1. cyclo[CH2CH2CH2CH2CH2CH2CHCH] adsorbed on Ru(0001): r2SCAN+rVV10//rev-vdW-DF2 (remark: the same calculation in rev-vdW-DF2 missed its lab check on binding energies) harmonic free energy of adsorption at 10 Pa (200 °C) -0.93 eV, harmonic free energy of adsorption at 10 Pa (300 °C) -0.64 eV, harmonic free energy of adsorption at 10 Pa (400 °C) -0.36 eV
2. surface-bound MoO$_2$Br$_2$ on silicon-terminated tetragonal MoSi$_2$(112): r2SCAN+rVV10//rev-vdW-DF2 (remark: the same calculation in rev-vdW-DF2 missed its lab check on binding energies; some starts fell apart, so it may be short-lived) harmonic free energy of adsorption at 10 Pa (200 °C) -1.90 eV, harmonic free energy of adsorption at 10 Pa (300 °C) -1.62 eV, harmonic free energy of adsorption at 10 Pa (400 °C) -1.33 eV
3. PH3 adsorbed on Co/Si-terminated CoSi2(110): RPBE//rev-vdW-DF2 (remark: the same calculation in rev-vdW-DF2 missed its lab check on binding energies) harmonic free energy of adsorption at 10 Pa (200 °C) 0.27 eV, harmonic free energy of adsorption at 10 Pa (300 °C) 0.50 eV, harmonic free energy of adsorption at 10 Pa (400 °C) 0.73 eV
4. Si$_2$H$_6$ on Co/Si-terminated CoSi(100): optB88-vdW//rev-vdW-DF2 (remark: the same calculation in rev-vdW-DF2 missed its lab check on binding energies; some starts fell apart, so it may be short-lived) harmonic free energy of adsorption at 10 Pa (200 °C) -0.79 eV, harmonic free energy of adsorption at 10 Pa (300 °C) -0.53 eV, harmonic free energy of adsorption at 10 Pa (400 °C) -0.28 eV
5. HCl adsorbed on the Al-terminated Al$_3$Ta(110) surface: optB88-vdW//rev-vdW-DF2 (remark: the same calculation in rev-vdW-DF2 missed its lab check on binding energies) harmonic free energy of adsorption at 10 Pa (200 °C) 0.64 eV, harmonic free energy of adsorption at 10 Pa (300 °C) 0.83 eV, harmonic free energy of adsorption at 10 Pa (400 °C) 1.02 eV
6. CH$_3$C(CH$_2$)NH$_2$ adsorbed on the Si-terminated NiSi$_2$(111) surface: rev-vdW-DF2 (remark: this method missed its lab check on binding energies) harmonic free energy of adsorption at 10 Pa (200 °C) 0.16 eV, harmonic free energy of adsorption at 10 Pa (300 °C) 0.42 eV, harmonic free energy of adsorption at 10 Pa (400 °C) 0.67 eV
7. Al(N(CH$_3$)$_2$)Cl$_2$ on the Al-terminated RuAl(100) surface: RPBE//rev-vdW-DF2 (remark: the same calculation in rev-vdW-DF2 missed its lab check on binding energies) harmonic free energy of adsorption at 10 Pa (200 °C) -0.20 eV, harmonic free energy of adsorption at 10 Pa (300 °C) 0.10 eV, harmonic free energy of adsorption at 10 Pa (400 °C) 0.39 eV
8. Al(CH$_3$)I$_2$ adsorbed on the Mo(111) surface: r2SCAN+rVV10//rev-vdW-DF2 (remark: the same calculation in rev-vdW-DF2 missed its lab check on binding energies) harmonic free energy of adsorption at 10 Pa (200 °C) -3.09 eV, harmonic free energy of adsorption at 10 Pa (300 °C) -2.80 eV, harmonic free energy of adsorption at 10 Pa (400 °C) -2.52 eV
9. Ni-terminated δ-Ni$_2$Si(100) (axes b < a < c) with adsorbed cyclo[CH(CH$_2$CH$_3$)CH$_2$CH$_2$CH$_2$CH$_2$]: rev-vdW-DF2 (remark: this method missed its lab check on binding energies) harmonic free energy of adsorption at 10 Pa (200 °C) 0.35 eV, harmonic free energy of adsorption at 10 Pa (300 °C) 0.61 eV, harmonic free energy of adsorption at 10 Pa (400 °C) 0.87 eV
10. cyclo[CH(SiCl3)CHCHCHCH] adsorbed on Ni/Si-terminated NiSi(010) (axes b < a < c): RPBE//rev-vdW-DF2 (remark: the same calculation in rev-vdW-DF2 missed its lab check on binding energies) harmonic free energy of adsorption at 10 Pa (200 °C) 0.75 eV, harmonic free energy of adsorption at 10 Pa (300 °C) 1.07 eV, harmonic free energy of adsorption at 10 Pa (400 °C) 1.38 eV
11. BH$_3$ adsorbed on the Ir(111) surface: rev-vdW-DF2 (remark: this method missed its lab check on binding energies) harmonic free energy of adsorption at 10 Pa (200 °C) -1.65 eV, harmonic free energy of adsorption at 10 Pa (300 °C) -1.40 eV, harmonic free energy of adsorption at 10 Pa (400 °C) -1.15 eV
12. SiHCl3 adsorbed on Si-terminated NbSi2(10-12): rev-vdW-DF2 (remark: this method missed its lab check on binding energies; some starts fell apart, so it may be short-lived) harmonic free energy of adsorption at 10 Pa (200 °C) 0.79 eV, harmonic free energy of adsorption at 10 Pa (300 °C) 1.03 eV, harmonic free energy of adsorption at 10 Pa (400 °C) 1.26 eV
13. PH$_3$ adsorbed on the Rh(211) surface: rev-vdW-DF2 (remark: this method missed its lab check on binding energies) harmonic free energy of adsorption at 10 Pa (200 °C) -0.57 eV, harmonic free energy of adsorption at 10 Pa (300 °C) -0.35 eV, harmonic free energy of adsorption at 10 Pa (400 °C) -0.14 eV
14. Al(CH3)2Br adsorbed on Al-terminated γ-TiAl(110): r2SCAN+rVV10//rev-vdW-DF2 (remark: the same calculation in rev-vdW-DF2 missed its lab check on binding energies; the slab's lower magnetic state isn't used) harmonic free energy of adsorption at 10 Pa (200 °C) -0.13 eV, harmonic free energy of adsorption at 10 Pa (300 °C) 0.14 eV, harmonic free energy of adsorption at 10 Pa (400 °C) 0.42 eV
15. SiO adsorbed at the (011) face of PtSi with Si termination (axis convention b < a < c): RPBE//rev-vdW-DF2 (remark: the same calculation in rev-vdW-DF2 missed its lab check on binding energies) harmonic free energy of adsorption at 10 Pa (200 °C) -0.77 eV, harmonic free energy of adsorption at 10 Pa (300 °C) -0.52 eV, harmonic free energy of adsorption at 10 Pa (400 °C) -0.27 eV
16. CH$_3$F adsorbed at the Si-terminated (011) face of MnP-structured RhSi, with axes b < a < c: rev-vdW-DF2 (remark: this method missed its lab check on binding energies) harmonic free energy of adsorption at 10 Pa (200 °C) 0.72 eV, harmonic free energy of adsorption at 10 Pa (300 °C) 0.92 eV, harmonic free energy of adsorption at 10 Pa (400 °C) 1.11 eV
17. CH3C(CH3)NC(CH3)O adsorbed on Cu(111): optB88-vdW//rev-vdW-DF2 (remark: the same calculation in rev-vdW-DF2 missed its lab check on binding energies) harmonic free energy of adsorption at 10 Pa (200 °C) 0.64 eV, harmonic free energy of adsorption at 10 Pa (300 °C) 0.96 eV, harmonic free energy of adsorption at 10 Pa (400 °C) 1.27 eV
18. adsorbed C$_6$H$_6$ on the silicon-terminated (210) surface of TiSi (indexed with b < c < a): r2SCAN+rVV10//rev-vdW-DF2 (remark: the same calculation in rev-vdW-DF2 missed its lab check on binding energies) harmonic free energy of adsorption at 10 Pa (200 °C) 0.44 eV, harmonic free energy of adsorption at 10 Pa (300 °C) 0.66 eV, harmonic free energy of adsorption at 10 Pa (400 °C) 0.88 eV
19. AlH$_2$I adsorbed on the Al-terminated Al$_3$Ti(110) surface: RPBE//rev-vdW-DF2 (remark: the same calculation in rev-vdW-DF2 missed its lab check on binding energies) harmonic free energy of adsorption at 10 Pa (200 °C) -0.15 eV, harmonic free energy of adsorption at 10 Pa (300 °C) 0.12 eV, harmonic free energy of adsorption at 10 Pa (400 °C) 0.39 eV
20. CH$_3$NCH$_2$/β-Mo$_2$N(001) (mixed Mo/N termination): optB88-vdW//rev-vdW-DF2 (remark: the same calculation in rev-vdW-DF2 missed its lab check on binding energies) harmonic free energy of adsorption at 10 Pa (200 °C) -1.11 eV, harmonic free energy of adsorption at 10 Pa (300 °C) -0.84 eV, harmonic free energy of adsorption at 10 Pa (400 °C) -0.56 eV
21. Si$_3$H$_8$ adsorbate on Ru/Si-terminated RuSi(110) in the CsCl structure: rev-vdW-DF2 (remark: this method missed its lab check on binding energies; an adsorbate has partly split) harmonic free energy of adsorption at 10 Pa (200 °C) -2.35 eV, harmonic free energy of adsorption at 10 Pa (300 °C) -2.03 eV, harmonic free energy of adsorption at 10 Pa (400 °C) -1.72 eV
22. CH$_2$NH adsorbed on the Si-terminated TaSi$_2$(10-12) surface: RPBE//rev-vdW-DF2 (remark: the same calculation in rev-vdW-DF2 missed its lab check on binding energies; the surface itself rearranges) harmonic free energy of adsorption at 10 Pa (200 °C) 0.18 eV, harmonic free energy of adsorption at 10 Pa (300 °C) 0.46 eV, harmonic free energy of adsorption at 10 Pa (400 °C) 0.73 eV
23. WF$_5$ adsorbed on the W(110) surface: r2SCAN+rVV10//rev-vdW-DF2 (remark: the same calculation in rev-vdW-DF2 missed its lab check on binding energies) harmonic free energy of adsorption at 10 Pa (200 °C) -2.83 eV, harmonic free energy of adsorption at 10 Pa (300 °C) -2.52 eV, harmonic free energy of adsorption at 10 Pa (400 °C) -2.21 eV
24. Al(CH3CH(CH2)CH3)F2 adsorbed on Al/Ir-terminated IrAl(110): rev-vdW-DF2 (remark: this method missed its lab check on binding energies) harmonic free energy of adsorption at 10 Pa (200 °C) -0.77 eV, harmonic free energy of adsorption at 10 Pa (300 °C) -0.48 eV, harmonic free energy of adsorption at 10 Pa (400 °C) -0.19 eV
25. BHCl$_2$ adsorbed on the Ni(111) surface: optB88-vdW//rev-vdW-DF2 (remark: the same calculation in rev-vdW-DF2 missed its lab check on binding energies) harmonic free energy of adsorption at 10 Pa (200 °C) -0.17 eV, harmonic free energy of adsorption at 10 Pa (300 °C) 0.09 eV, harmonic free energy of adsorption at 10 Pa (400 °C) 0.34 eV
26. NO adsorbed on Si-terminated ZrSi2(021) (axes c < a < b): RPBE//rev-vdW-DF2 (remark: the same calculation in rev-vdW-DF2 missed its lab check on binding energies; the surface itself rearranges) harmonic free energy of adsorption at 10 Pa (200 °C) -0.70 eV, harmonic free energy of adsorption at 10 Pa (300 °C) -0.44 eV, harmonic free energy of adsorption at 10 Pa (400 °C) -0.19 eV
27. HF adsorbed on Al/Co-terminated CoAl(110): r2SCAN+rVV10//rev-vdW-DF2 (remark: the same calculation in rev-vdW-DF2 missed its lab check on binding energies; the slab's lower magnetic state isn't used) harmonic free energy of adsorption at 10 Pa (200 °C) 0.67 eV, harmonic free energy of adsorption at 10 Pa (300 °C) 0.85 eV, harmonic free energy of adsorption at 10 Pa (400 °C) 1.04 eV
28. MoOI2 adsorbed on Si-terminated Mo3Si(110): RPBE//rev-vdW-DF2 (remark: the same calculation in rev-vdW-DF2 missed its lab check on binding energies) harmonic free energy of adsorption at 10 Pa (200 °C) -1.26 eV, harmonic free energy of adsorption at 10 Pa (300 °C) -0.95 eV, harmonic free energy of adsorption at 10 Pa (400 °C) -0.64 eV
29. Ti(CH3CH(CH3)O)4 adsorbed on Si-terminated C54-TiSi2(111): optB88-vdW//rev-vdW-DF2 (remark: the same calculation in rev-vdW-DF2 missed its lab check on binding energies) harmonic free energy of adsorption at 10 Pa (200 °C) -0.34 eV, harmonic free energy of adsorption at 10 Pa (300 °C) 0.01 eV, harmonic free energy of adsorption at 10 Pa (400 °C) 0.36 eV
30. surface-bound C$_2$H$_6$ on silicon-terminated tetragonal WSi$_2$(112): rev-vdW-DF2 (remark: this method missed its lab check on binding energies) harmonic free energy of adsorption at 10 Pa (200 °C) 0.71 eV, harmonic free energy of adsorption at 10 Pa (300 °C) 0.90 eV, harmonic free energy of adsorption at 10 Pa (400 °C) 1.08 eV
31. TiI₃ on N/Ti-terminated TiN(100): r2SCAN+rVV10//rev-vdW-DF2 (remark: the same calculation in rev-vdW-DF2 missed its lab check on binding energies) harmonic free energy of adsorption at 10 Pa (200 °C) -2.39 eV, harmonic free energy of adsorption at 10 Pa (300 °C) -2.10 eV, harmonic free energy of adsorption at 10 Pa (400 °C) -1.82 eV